Calculated properties

* Ni$_{2}$PdPtSi$_{2}$ [P4mm, no. 99], uniaxial [001] strain of -1.6%: DFT (PBEsol) bulk resistivity × MFP, c direction 31.76 10⁻¹⁶ Ω m², E$_{strained}$ − E$_{unstrained}$ 2.692 meV per atom, uniaxial tensile stress (negative in compression) -4.384 GPa